First-principles data

r²SCAN run on monoclinic Y-Ni-Sn compound Y2NiSn3 [Cm] finished: bulk modulus = 78 GPa
r²SCAN run on monoclinic Sr2PdTeO6 [C2/m] finished: bulk modulus = 121 GPa
r²SCAN run on monoclinic Sr-Mg-Zn compound SrMg11Zn [C2/m] finished: bulk modulus = 38 GPa
r²SCAN run on CdZnO2 [Cmc21] finished: bulk modulus = 135 GPa
r²SCAN run on orthorhombic europium ruthenium oxide Eu3RuO7 [Cmcm] finished: bulk modulus = 136 GPa
r²SCAN run on tetragonal Ca-Pd-Ga-Sn compound Ca2Pd4GaSn3 [P-4m2] finished: bulk modulus = 83 GPa
r²SCAN run on cubic Ta-Nb-Mo-Fe compound TaNbMoFe [F-43m] finished: bulk modulus = 203 GPa
r²SCAN run on hexagonal-diamond Ge [P6_3/mmc] finished: bulk modulus = 71 GPa; vs measured: Ge (Fd-3m): bulk modulus = 74.9 GPa (298 K)
r²SCAN run on Cs2Al2O(PO4)2 [P-1] finished: bulk modulus = 32 GPa
r²SCAN run on Y6Co2Ga [Immm] finished: bulk modulus = 53 GPa
r²SCAN run on monoclinic iron silicide FeSi3 [P2_1/m] finished: bulk modulus = 155 GPa
r²SCAN+rVV10 run on triclinic H3BO3 [P-1] finished: bulk modulus = 20 GPa
r²SCAN run on trigonal strontium rhodium titanium oxide Sr3RhTi2O9 [P-3m1] finished: bulk modulus = 189 GPa
r²SCAN run on CaCu6Al6 [Immm] finished: bulk modulus = 113 GPa
r²SCAN run on hexagonal yttrium palladium arsenide Y2Pd6As3 [P-62m] finished: bulk modulus = 126 GPa
r²SCAN+rVV10 run on monoclinic ordered La3SbTe0.5Se1.5 [C2/m] finished: bulk modulus = 66 GPa
r²SCAN run on orthorhombic Ba-Pd-Ga compound BaPdGa3 [Cmcm] finished: bulk modulus = 66 GPa
r²SCAN run on tetragonal barium gallium antimonide Ba5Ga2Sb [I4/mcm] finished: bulk modulus = 23 GPa
r²SCAN+U run on monoclinic iron vanadium oxide FeV2O6 [C2/m] finished: bulk modulus = 55 GPa
r²SCAN run on tetragonal lanthanum palladium aluminum germanide La2PdAl4Ge2 [I4/mmm] finished: bulk modulus = 83 GPa
r²SCAN run on Ag3Cu3P2S8 [P1] finished: bulk modulus = 71 GPa
r²SCAN run on rhombohedral bismuth zinc palladium oxide Bi2ZnPdO6 [R3] finished: bulk modulus = 116 GPa
r²SCAN run on cubic Ba-Ag-Au compound Ba12AgAu6 [Im-3] finished: bulk modulus = 14 GPa
r²SCAN run on rhombohedral ordered Ba3.5Ca0.5IrO6 [R32] finished: bulk modulus = 96 GPa